Compound	Symmetry	System	Functional	Density of electronic states g(E) within roughly 0.4 eV on either side of the Fermi level [states/eV per atom]
Sc3Cu2Ga9	Immm	neutral Cu interstitial, 42-atom supercell	r²SCAN+rVV10	0.308
L12 NbRu3	Pm-3m	Ge substituting for Nb, 12.5% Ge	MVS	1.068
CaCu6As2	P4/mmm	neutral As interstitial, 36-atom supercell	r²SCAN+D4	0.306
Mo3Si4	I4/mmm	neutral Mo-on-Si antisite (10-fold site), 35-atom supercell	DFT-HSE06	0.234